Calculations on In2Ga2Se3Te (space group Pm) with PBE+D3(BJ) yield an average interlayer spacing of 8.267 angstrom. With PBE+D3(BJ), we obtain for MoS3Se3W2 (space group Cm) an average interlayer spacing of 6.236 angstrom.